Relaxed structures from a DFT study of randomly placed Pt atoms on Cu sites in CuAl2 (I4/mcm); 11.9 per 100 lattice sites, or 36% of the Cu sites

They can include metastable forms, forms that only their symmetry keeps from distorting, and reference structures, such as a clean host or a free molecule. Many lattices were held, and may come from another functional. Learned potentials proposed many of the starting structures, and made any amorphous part.

A periodic cell (140 Al, 45 Cu and 25 Pt atoms), relaxed in PBEsol with the lattice free:
210
Lattice="-12.0717 -6.0265 4.9004 -6.0436 12.0441 -4.9295 -3.0595 -9.086 -12.4071" pbc="T T T"
Pt -9.082 2.975 -15.952
Al -8.141 -1.012 -14.892
Al -10.046 0.911 -14.782
Cu -12.123 -0.028 -13.704
Pt -9.105 -3.078 -13.645
Cu -9.094 2.993 -13.459
Al -19.128 -2.131 -12.452
Al -7.026 -2.117 -12.461
Al -4.017 -7.029 -12.372
Al -14.17 -5.112 -12.434
Al -8.151 -5.119 -12.361
Al -17.172 -4.011 -12.386
Al -11.172 -4.024 -12.431
Al -5.1 -4.023 -12.398
Al -13.07 -2.102 -12.414
Al -16.062 -1.013 -12.444
Al -10.054 -0.995 -12.42
Al -14.172 0.912 -12.389
Al -8.141 0.922 -12.393
Al -11.159 2.033 -12.345
Al -7.027 3.939 -12.256
Cu -6.056 -0.047 -11.358
Pt -9.121 -9.07 -11.32
Cu -12.123 -6.066 -11.254
Cu -18.15 -6.075 -11.169
Cu -6.086 -6.066 -11.15
Cu -15.125 -3.068 -11.177
Pt -12.109 -0.045 -11.161
Cu -9.075 -3.039 -11.116
Cu -9.091 2.981 -11.087
Al -5.119 -2.121 -10.08
Al -10.014 -11.143 -9.994
Al -13.111 -10.022 -9.984
Al -7.029 -10.02 -9.976
Al -17.178 -8.131 -9.975
Al -11.163 -8.129 -10.015
Al -14.186 -7.029 -10.011
Al -16.095 -5.089 -9.971
Al -10.05 -5.102 -10.02
Al -4.055 -5.086 -9.978
Al -13.069 -4.015 -10.021
Al -17.166 -2.09 -9.965
Al -8.155 -0.969 -10.026
Al -7.045 2.028 -9.967
Al -5.116 -8.111 -9.857
Al -8.12 -7.017 -9.949
Al -19.076 -4.001 -9.916
Al -7.04 -4.048 -9.925
Al -11.15 -2.096 -9.921
Al -14.185 -1 -9.937
Al -16.098 0.904 -9.885
Al -10.065 0.937 -9.891
Al -13.052 2.022 -9.865
Al -11.138 3.946 -9.877
Al -8.169 5.043 -9.802
Cu -12.105 -6.06 -8.882
Pt -6.058 -0.066 -8.895
Cu -12.094 -12.091 -8.849
Cu -15.131 -9.084 -8.757
Cu -18.149 -6.058 -8.792
Cu -9.092 -3.052 -8.751
Pt -9.087 -9.077 -8.725
Cu -6.054 -6.07 -8.689
Cu -15.101 -3.056 -8.75
Pt -18.18 -0.055 -8.681
Cu -9.083 2.973 -8.653
Cu -12.116 -0.032 -8.622
Pt -15.11 2.937 -8.488
Cu -6.093 6.003 -8.463
Al -14.195 -11.119 -7.555
Al -13.081 -8.115 -7.577
Al -16.067 -7.027 -7.599
Al -14.163 -5.099 -7.556
Al -17.174 -4 -7.578
Al -11.146 -3.996 -7.58
Al -7.009 -2.087 -7.553
Al -3.984 -0.964 -7.556
Al -11.157 -10.003 -7.497
Al -10.006 -6.983 -7.505
Al -8.083 -5.086 -7.503
Al -5.122 -4.027 -7.504
Al -13.082 -2.074 -7.481
Al -10.047 -0.982 -7.513
Al -8.115 0.927 -7.497
Al -5.122 2.031 -7.528
Al -7.018 -8.101 -7.439
Al -4.048 -7.006 -7.38
Al -2.096 -5.133 -7.413
Al -16.108 -1.004 -7.449
Al -17.205 2.005 -7.353
Al -11.105 2.02 -7.428
Al -13.03 3.938 -7.382
Al -7.052 3.935 -7.377
Al -10.059 4.996 -7.443
Al -7.001 9.945 -7.379
Al -14.163 0.871 -7.343
Al -8.149 6.937 -7.291
Pt -12.11 -12.095 -6.39
Pt -12.09 -6.054 -6.376
Cu -9.086 -3.023 -6.39
Cu -15.128 -9.06 -6.318
Cu -15.132 -3.048 -6.346
Pt -3.053 -3.025 -6.345
Cu -12.076 -0.025 -6.257
Pt -6.036 -0.01 -6.272
Cu -12.086 5.986 -6.278
Pt -9.091 -9.058 -6.151
Cu -6.087 -6.061 -6.204
Cu -9.089 2.986 -6.188
Cu -15.084 2.98 -6.071
Cu -6.04 5.991 -6.124
Pt -18.126 -0.027 -6.028
Cu -9.068 9.03 -6.044
Al -13.055 -10.028 -5.082
Al -14.122 -7.014 -5.066
Al -16.04 -5.112 -5.121
Al -10.036 -5.118 -5.056
Al -6.987 -3.995 -5.07
Al -8.118 -0.957 -5.06
Al -14.193 -12.992 -5.005
Al -4.025 -5.074 -5.003
Al -13.047 -4.005 -5.046
Al -17.192 -2.125 -4.959
Al -11.151 -2.088 -5.046
Al -5.081 -2.087 -4.996
Al -14.121 -1 -5.002
Al -2.1 -1.001 -4.963
Al -10.025 0.947 -4.968
Al -3.98 0.932 -4.953
Al -7.026 2.048 -4.993
Al -19.111 2.064 -4.958
Al -11.125 3.936 -4.969
Al -11.154 -8.106 -4.944
Al -8.113 -7.008 -4.917
Al -13.031 2.03 -4.892
Al -17.165 3.942 -4.91
Al -5.104 3.949 -4.923
Al -14.126 5.048 -4.909
Al -8.102 5.021 -4.948
Al -10.002 6.962 -4.947
Al -6.992 8.072 -4.901
Al -16.048 0.892 -4.824
Cu -15.128 -9.084 -3.943
Pt -9.056 -3.046 -3.901
Cu -6.049 -6.055 -3.755
Pt -15.105 -3.044 -3.799
Cu -6.058 6.025 -3.761
Pt -12.073 -6.052 -3.68
Pt -12.076 -0.043 -3.709
Pt -6.068 -0.013 -3.675
Cu -9.062 3.005 -3.737
Pt -3.035 3.019 -3.672
Pt -12.048 6.015 -3.729
Cu -9.034 9.032 -3.667
Pt -3.026 -3.069 -3.636
Pt -15.117 2.996 -3.618
Al -13.041 -8.121 -2.554
Al -7.023 -2.121 -2.557
Al -14.147 -5.087 -2.52
Al -8.104 -5.079 -2.54
Al -11.1 -3.979 -2.518
Al -5.092 -4.003 -2.465
Al -13.034 -2.106 -2.488
Al -16.06 -0.987 -2.479
Al -10.017 -0.998 -2.514
Al -3.983 -0.99 -2.48
Al -2.109 0.941 -2.45
Al -8.152 0.959 -2.518
Al -11.124 2.044 -2.486
Al -5.093 2.06 -2.457
Al -7.034 3.96 -2.497
Al -16.038 5.091 -2.464
Al -10.011 5.055 -2.484
Al -3.972 5.094 -2.458
Al -14.104 6.963 -2.482
Al -8.107 6.973 -2.474
Al -11.099 8.057 -2.46
Al -10.011 -7 -2.429
Al -14.136 0.932 -2.41
Al -17.152 2.034 -2.361
Al -13.013 3.958 -2.428
Cu -15.116 -3.03 -1.289
Cu -6.035 -0.031 -1.293
Cu -9.087 2.999 -1.288
Cu -12.092 -6.046 -1.194
Pt -9.055 -3.019 -1.203
Cu -12.098 -0.016 -1.181
Cu -12.068 6.021 -1.172
Cu -15.071 3.008 -1.115
Cu -3.037 3.008 -1.129
Al -6.964 -3.983 -0.061
Al -7.026 2.085 -0.091
Al -10.007 -5.095 -0.025
Al -13.067 -3.974 -0.05
Al -11.135 -2.064 0.005
Al -5.059 -2.085 0.01
Al -14.141 -0.959 -0.026
Al -8.164 -0.92 -0.043
Al -3.944 0.946 -0.003
Al -16.063 0.962 0.021
Al -10.064 0.99 -0.036
Al -13.031 2.039 0.033
Al -17.158 3.981 0.022
Al -2.03 -0.951 0.061
Cu -12.089 -6.019 1.114
Cu -12.083 -0.002 1.211
Cu -9.059 -3.01 1.273
Al -11.133 -3.953 2.398
Al -13.045 -2.042 2.465
Pt -12.09 -6.024 3.592

A periodic cell (140 Al, 45 Cu and 25 Pt atoms), relaxed in PBEsol with the lattice free:
210
Lattice="-3.0497 -3.067 -12.3485 -3.0476 -15.1425 2.4222 -15.1036 3.0061 2.4496" pbc="T T T"
Cu -6.094 -6.12 -11.108
Cu -9.087 -3.052 -11.149
Pt -3.088 -3.077 -11
Al -11.185 -8.219 -9.989
Al -10.015 -5.121 -9.988
Al -13.039 -4.028 -9.96
Al -8.177 -13.082 -9.906
Al -10.088 -11.198 -9.917
Al -7.04 -10.06 -9.932
Al -5.128 -8.137 -9.882
Al -8.125 -7.04 -9.902
Al -7.054 -4.058 -9.914
Al -11.113 -2.13 -9.947
Al -14.162 -1 -9.896
Al -7.036 -16.109 -9.805
Al -4.028 -5.148 -9.812
Al -17.237 -2.152 -9.808
Al -5.152 -2.143 -9.767
Cu -12.112 -6.118 -8.798
Cu -12.143 -12.17 -8.712
Pt -6.096 -12.11 -8.688
Pt -15.167 -9.156 -8.738
Pt -9.119 -9.1 -8.684
Pt -18.169 -6.129 -8.699
Cu -6.064 -6.075 -8.664
Cu -15.109 -3.091 -8.713
Cu -9.062 -3.09 -8.698
Cu -9.139 -15.194 -8.588
Cu -3.063 -3.038 -8.474
Al -13.062 -14.217 -7.521
Al -16.067 -13.124 -7.466
Al -10.073 -13.103 -7.478
Al -20.238 -11.183 -7.451
Al -14.17 -11.207 -7.454
Al -19.138 -8.191 -7.492
Al -13.051 -8.229 -7.504
Al -16.074 -7.059 -7.478
Al -9.981 -7.033 -7.469
Al -14.184 -5.132 -7.491
Al -8.103 -5.099 -7.461
Al -17.202 -4.033 -7.457
Al -11.117 -4.033 -7.527
Al -13.047 -2.145 -7.454
Al -9.988 -1.022 -7.484
Al -11.178 -16.171 -7.45
Al -5.163 -16.127 -7.388
Al -19.142 -14.242 -7.367
Al -7.048 -14.195 -7.446
Al -8.168 -11.166 -7.438
Al -17.21 -10.067 -7.425
Al -11.135 -10.127 -7.446
Al -5.161 -10.029 -7.436
Al -7.058 -8.121 -7.434
Al -4.016 -7.006 -7.429
Al -5.117 -4.036 -7.369
Al -7.033 -2.103 -7.424
Al -16.087 -0.984 -7.368
Pt -12.095 -6.13 -6.378
Pt -15.107 -15.228 -6.285
Cu -9.088 -15.162 -6.261
Cu -12.089 -12.164 -6.255
Cu -6.099 -12.154 -6.199
Pt -18.155 -12.138 -6.202
Pt -15.106 -9.103 -6.166
Cu -18.152 -6.093 -6.211
Cu -6.077 -6.093 -6.23
Pt -15.142 -3.069 -6.187
Cu -9.099 -3.062 -6.248
Cu -12.1 -0.027 -6.25
Cu -9.083 -9.121 -6.126
Cu -3.06 -3.054 -6.088
Al -17.206 -14.251 -5.053
Al -14.154 -13.128 -5.063
Al -10.033 -5.13 -5.055
Al -11.153 -14.223 -5.024
Al -8.147 -13.113 -4.959
Al -16.064 -11.216 -4.953
Al -10.052 -11.186 -4.994
Al -19.13 -10.069 -4.99
Al -13.045 -10.089 -4.951
Al -7.041 -10.063 -4.958
Al -11.147 -8.177 -4.988
Al -5.127 -8.135 -4.957
Al -14.165 -7.048 -4.955
Al -8.124 -7.04 -4.986
Al -13.046 -4.048 -5.025
Al -7.019 -4.015 -5.047
Al -11.137 -2.132 -5.031
Al -14.213 -0.983 -4.979
Al -8.133 -1.008 -4.967
Al -7.047 -16.133 -4.912
Al -5.147 -14.204 -4.949
Al -4.021 -11.145 -4.935
Al -17.202 -8.189 -4.911
Al -16.065 -5.141 -4.927
Al -4.008 -5.097 -4.946
Al -17.194 -2.097 -4.873
Al -5.122 -2.105 -4.87
Al -16.121 0.919 -4.878
Cu -12.123 -12.173 -3.856
Cu -18.187 -12.185 -3.758
Cu -6.057 -6.06 -3.844
Cu -9.046 -3.07 -3.82
Pt -12.108 -0.076 -3.813
Pt -9.119 -15.191 -3.73
Pt -6.074 -12.108 -3.708
Cu -9.08 -9.114 -3.735
Pt -18.175 -6.09 -3.733
Pt -12.082 -6.099 -3.741
Cu -3.05 -3.053 -3.667
Pt -15.153 -9.164 -3.581
Cu -3.054 -9.085 -3.632
Cu -15.134 -3.037 -3.645
Al -13.065 -14.216 -2.564
Al -8.113 -5.123 -2.597
Al -11.143 -3.989 -2.61
Al -5.141 -16.12 -2.456
Al -7.05 -14.218 -2.492
Al -16.098 -13.125 -2.545
Al -10.04 -13.092 -2.539
Al -3.997 -13.083 -2.466
Al -14.164 -11.238 -2.493
Al -8.161 -11.167 -2.491
Al -17.238 -10.056 -2.451
Al -11.106 -10.112 -2.528
Al -5.139 -10.032 -2.465
Al -13.02 -8.2 -2.506
Al -7.041 -8.117 -2.541
Al -10.006 -7.058 -2.535
Al -3.991 -7.001 -2.517
Al -14.193 -5.129 -2.549
Al -2.085 -5.077 -2.459
Al -17.209 -4.027 -2.468
Al -5.093 -3.999 -2.511
Al -13.063 -2.086 -2.471
Al -7.012 -2.075 -2.523
Al -10.026 -0.987 -2.547
Al -16.111 -7.042 -2.445
Al -1.014 -2.096 -2.386
Al -16.099 -0.99 -2.444
Al -4.023 -1.028 -2.434
Al -14.18 0.917 -2.442
Cu -12.13 -6.078 -1.35
Cu -9.095 -3.061 -1.438
Pt -12.097 -12.154 -1.291
Pt -18.142 -12.145 -1.32
Cu -9.076 -9.108 -1.285
Cu -3.073 -9.072 -1.254
Pt -6.062 -6.064 -1.305
Cu -15.132 -3.078 -1.276
Cu -9.088 -15.149 -1.193
Cu -6.089 -12.152 -1.239
Cu -15.102 -9.108 -1.181
Cu -3.042 -3.031 -1.206
Pt -12.088 -0.011 -1.156
Cu -6.043 -0.028 -1.228
Al -9.996 -5.12 -0.157
Al -14.188 -13.115 -0.071
Al -10.02 -11.167 -0.052
Al -11.114 -8.176 -0.088
Al -5.128 -8.146 -0.063
Al -8.126 -7.061 -0.071
Al -2.091 -6.998 -0.053
Al -13.061 -3.981 -0.099
Al -6.98 -3.956 -0.141
Al -11.13 -2.101 -0.067
Al -8.081 -0.983 -0.083
Al -11.152 -14.229 -0.028
Al -8.141 -13.096 0.01
Al -16.094 -11.223 0.047
Al -4.011 -11.136 -0.022
Al -13.015 -10.079 -0.003
Al -7.039 -10.067 -0.028
Al -17.224 -8.143 0.022
Al -14.21 -7.015 -0.042
Al -16.134 -5.076 -0.028
Al -3.99 -5.088 -0.029
Al -0.997 -3.997 -0.022
Al -5.079 -2.066 0.011
Al -14.176 -0.981 -0.016
Al -10.004 0.923 0.021
Al -5.181 -14.239 0.06
Al -2.108 -0.99 0.078
Pt -12.078 -6.074 1.027
Cu -3.057 -9.071 1.125
Pt -9.043 -3.054 1.1
Cu -15.118 -3.025 1.113
Cu -12.081 -12.171 1.227
Pt -15.132 -9.11 1.242
Cu -9.064 -9.106 1.178
Cu -6.045 -6.071 1.178
Pt -18.213 -12.147 1.331
Pt -6.039 -12.125 1.25
Cu -12.111 0.006 1.326
Al -11.148 -4.013 2.318
Al -10.012 -13.096 2.392
Al -14.163 -11.19 2.431
Al -8.127 -11.142 2.438
Al -11.107 -10.074 2.383
Al -13.02 -8.161 2.382
Al -10.033 -7.06 2.372
Al -16.098 -7.021 2.424
Al -14.18 -5.122 2.355
Al -13.053 -2.09 2.426
Al -7.039 -14.195 2.459
Al -16.101 -13.099 2.492
Al -17.203 -10.064 2.495
Cu -12.104 -12.121 3.555
Cu -15.108 -9.124 3.695
Cu -18.142 -12.142 3.765

A periodic cell (140 Al, 45 Cu and 25 Pt atoms), relaxed in PBEsol with the lattice free:
210
Lattice="12.0832 -6.0514 0.0183 -3.0104 -9.0934 12.3179 -3.055 -9.1082 -12.3399" pbc="T T T"
Cu 9.022 -15.177 -10.9
Al 3.942 -13.1 -9.855
Al 2.046 -11.2 -9.869
Al 6.939 -14.205 -9.783
Al -0.996 -10.088 -9.84
Cu 3.022 -15.151 -8.651
Cu 9.008 -15.146 -8.556
Pt -0.029 -12.138 -8.628
Cu 6.012 -12.123 -8.549
Cu 3.01 -9.125 -8.541
Al 6.969 -16.121 -7.391
Al -0.971 -14.204 -7.391
Al 5.06 -14.189 -7.418
Al 2.044 -13.085 -7.409
Al 8.077 -13.084 -7.369
Al -2.104 -11.183 -7.376
Al 3.961 -11.172 -7.374
Al 0.92 -10.073 -7.38
Al 6.989 -10.08 -7.358
Al -0.983 -8.143 -7.379
Cu 2.991 -15.159 -6.25
Pt 6.002 -18.196 -6.177
Cu 6.024 -12.126 -6.178
Cu -3.032 -9.095 -6.197
Cu 2.986 -9.088 -6.185
Cu -0.018 -12.114 -6.092
Cu -0.007 -6.071 -6.098
Al 2.05 -17.235 -5.008
Al 8.079 -17.206 -4.956
Al 5.085 -16.096 -5.013
Al 0.96 -14.164 -4.986
Al 6.989 -14.179 -4.976
Al 3.957 -13.074 -5.025
Al 8.082 -11.148 -4.959
Al 5.054 -10.068 -4.993
Al 0.93 -8.154 -4.975
Al -2.098 -7.042 -4.981
Al -0.971 -4.001 -4.957
Al 6.945 -20.25 -4.905
Al -0.936 -16.091 -4.922
Al -2.09 -13.054 -4.894
Al 2.025 -11.163 -4.95
Al -0.997 -10.076 -4.948
Al 6.988 -8.161 -4.878
Al 3.938 -7.024 -4.897
Cu 3.031 -15.139 -3.896
Cu 9.037 -15.15 -3.8
Cu 6.024 -12.117 -3.806
Cu 2.987 -9.118 -3.83
Cu 9.084 -9.108 -3.764
Cu -0.045 -6.08 -3.786
Cu -3.073 -15.162 -3.652
Cu -0.029 -12.127 -3.699
Cu 6.055 -18.173 -3.646
Al 3.956 -17.25 -2.578
Al 0.902 -16.076 -2.559
Al 5.067 -14.184 -2.58
Al 2.04 -13.087 -2.555
Al 3.949 -11.165 -2.552
Al 2.074 -7.005 -2.56
Al 5.033 -20.236 -2.467
Al 2.036 -19.174 -2.478
Al 6.973 -16.093 -2.514
Al -0.992 -14.157 -2.453
Al 8.09 -13.081 -2.526
Al -2.07 -11.17 -2.504
Al 9.994 -11.156 -2.487
Al 0.937 -10.065 -2.524
Al 7.01 -10.073 -2.511
Al 5.117 -8.169 -2.456
Al -0.979 -8.148 -2.536
Al 0.956 -3.989 -2.475
Al -2.102 -17.275 -2.437
Al -5.154 -16.132 -2.404
Al -3.998 -13.095 -2.445
Al 11.136 -8.125 -2.408
Al 8.12 -6.991 -2.419
Al 3.973 -5.085 -2.398
Pt 2.995 -15.206 -1.421
Cu 2.973 -21.225 -1.303
Cu 5.986 -18.197 -1.304
Pt 9.041 -15.164 -1.265
Cu -0.001 -12.13 -1.271
Pt 5.995 -12.123 -1.281
Pt 3.022 -9.068 -1.347
Pt 0.024 -6.077 -1.299
Cu 0.004 -18.211 -1.226
Pt -3.044 -15.189 -1.203
Pt 9.038 -9.068 -1.225
Cu 3.043 -3.025 -1.236
Cu 6.036 -6.031 -1.09
Al 0.95 -14.188 -0.082
Al 6.966 -14.202 -0.05
Al 3.918 -13.087 -0.09
Al 2.06 -11.147 -0.054
Al -0.956 -10.065 -0.061
Al -2.072 -7.029 -0.074
Al 0.944 -20.258 0.02
Al 6.952 -20.253 0.016
Al -2.085 -19.175 -0.032
Al 3.947 -19.156 0.005
Al 2.065 -17.234 0.001
Al 8.092 -17.232 -0.039
Al -0.954 -16.093 0.028
Al 5.065 -16.109 -0.039
Al -2.063 -13.084 -0.013
Al 8.089 -11.165 -0.016
Al 5.067 -10.037 -0.019
Al 0.96 -8.162 -0.038
Al 2.091 -5.093 -0.043
Al -0.965 -4.003 -0.043
Al 5.094 -3.981 0.038
Al 5.076 -22.167 0.074
Al -4 -17.257 0.084
Al 6.99 -8.141 0.061
Al 3.973 -7.043 0.052
Al 9.984 -7.025 0.103
Al 8.096 -5.093 0.05
Al 0.951 -2.091 0.068
Cu -0.002 -12.129 1.129
Pt 3.007 -21.239 1.238
Pt 6.045 -18.165 1.229
Pt 2.999 -15.111 1.212
Cu 6.022 -12.122 1.213
Cu -3.021 -9.089 1.221
Cu 0.003 -6.058 1.16
Cu 3.016 -3.034 1.155
Pt -0.054 -18.174 1.263
Cu -3.057 -15.151 1.258
Pt 3.006 -9.128 1.337
Cu 9.086 -9.12 1.306
Cu 6.034 -6.083 1.275
Al 6.974 -16.111 2.448
Al 8.076 -13.079 2.413
Al -2.042 -11.178 2.384
Al -0.95 -8.13 2.377
Al 0.971 -3.965 2.426
Al 5.057 -20.236 2.473
Al 2.05 -19.154 2.482
Al -2.116 -17.256 2.505
Al 3.943 -17.239 2.47
Al -5.143 -16.117 2.527
Al 0.935 -16.112 2.504
Al -0.965 -14.201 2.472
Al 5.067 -14.193 2.501
Al 2.059 -13.094 2.505
Al -3.988 -13.045 2.503
Al 3.944 -11.19 2.534
Al 10.017 -11.171 2.454
Al 0.925 -10.073 2.471
Al 6.993 -10.042 2.467
Al 5.09 -8.11 2.51
Al 2.124 -6.994 2.461
Al 8.089 -7.039 2.458
Al 4.014 -5.074 2.458
Al 11.12 -8.115 2.553
Cu -3.023 -9.099 3.525
Cu 9.058 -9.084 3.646
Pt 0.023 -6.059 3.601
Pt -3.05 -15.161 3.717
Pt -0.009 -12.136 3.701
Pt 6.047 -12.106 3.725
Cu 6.001 -18.194 3.78
Pt 3.023 -15.2 3.835
Cu 3.032 -9.076 3.813
Al 8.09 -17.248 4.882
Al -0.971 -16.121 4.944
Al 6.982 -14.205 4.893
Al -0.91 -10.051 4.875
Al 0.955 -8.106 4.938
Al 7.001 -8.116 4.887
Al -2.041 -7.001 4.883
Al 4.009 -7.005 4.917
Al -0.936 -3.99 4.929
Al 6.987 -20.249 4.981
Al 2.046 -17.255 4.994
Al 5.098 -16.133 4.991
Al 0.935 -14.2 5
Al -2.063 -13.096 4.958
Al 3.985 -13.085 5.001
Al 2.056 -11.181 4.973
Al 8.122 -11.178 4.959
Al 5.102 -10.055 4.993
Pt -3.007 -9.116 5.982
Cu 3.021 -9.103 6.116
Cu 6.028 -18.182 6.171
Cu 3.009 -15.15 6.257
Cu 0.022 -12.136 6.262
Cu 6.018 -12.14 6.276
Pt 0.035 -6.05 6.261
Al 7.016 -16.115 7.357
Al -0.974 -14.171 7.426
Al 8.124 -13.09 7.383
Al -2.067 -11.173 7.382
Al 3.98 -11.164 7.438
Al 0.963 -10.067 7.422
Al 7.012 -10.052 7.441
Al -0.939 -8.175 7.361
Al 5.101 -14.21 7.469
Al 2.066 -13.074 7.488
Pt -3.006 -9.095 8.625
Pt 3.03 -9.059 8.624
Pt 3.017 -15.186 8.707
Cu -0.024 -12.126 8.663
Cu 6.073 -12.121 8.656
Al 2.061 -11.159 9.849
Al 7.013 -14.188 9.902
Al 3.977 -13.085 9.895
Al -0.965 -10.066 9.904
Pt 9.055 -15.143 11.283
